Calculated properties

Q: What does r2SCAN+rVV10 give for wurtzite CdTe [P6₃mc]?
A: The averaged Cd self-IFC is 76 N/m and the averaged Te self-IFC is 104 N/m.

Q: What does r2SCAN+U give for trigonal MnPtGeO₆ [P-31c]?
A: The averaged Mn self-IFC is 309 N/m, the averaged Pt self-IFC is 742 N/m, the averaged Ge self-IFC is 369 N/m and the averaged O self-IFC is 255 N/m.

Task: estimate the r2SCAN+rVV10 result for C20H12MnN2O4 [C2/c].
Answer: averaged N self-IFC 620 N/m, averaged H self-IFC 229 N/m, averaged Mn self-IFC 138 N/m, averaged C self-IFC 797 N/m and averaged O self-IFC 403 N/m

Task: estimate the r2SCAN meta-GGA result for orthorhombic Ag₂PbGeS₄ [Ama2].
Answer: averaged Ag self-IFC 50 N/m, averaged Pb self-IFC 43 N/m, averaged Ge self-IFC 251 N/m and averaged S self-IFC 120 N/m

Task: estimate the r2SCAN meta-GGA result for tetragonal Rb₃PtH₅ [P4/mbm].
Answer: averaged Rb self-IFC 28 N/m, averaged Pt self-IFC 332 N/m and averaged H self-IFC 76 N/m

Q: What does r2SCAN meta-GGA give for orthorhombic Nb₃B₄ [Immm]?
A: The averaged Nb self-IFC is 313 N/m and the averaged B self-IFC is 223 N/m.

Q: What does r2SCAN meta-GGA give for tetragonal Hf₃Al₂ [P4₂/mnm]?
A: The averaged Hf self-IFC is 131 N/m and the averaged Al self-IFC is 146 N/m.

Task: estimate the r2SCAN+U result for Ba3CoRu2O9 [P-3m1].
Answer: averaged Ba self-IFC 117 N/m, averaged Co self-IFC 137 N/m, averaged Ru self-IFC 505 N/m and averaged O self-IFC 163 N/m